{"formula": "Si", "sg": "#227", "case": "Tl_Si at the 90° Shockley partial, Burgers vector 1/6⟨112⟩, line along ⟨110⟩, glide plane (111), core structure: glide set, with the double-period reconstruction, one defect per 15.4 Å of line", "xc": "r²SCAN", "dNN(Tl), bulk, q = -1 [Å]": 2.53, "net charge on the thallium atom from Löwdin population analysis, for the bulk defect with total charge -1 [e]": -0.22}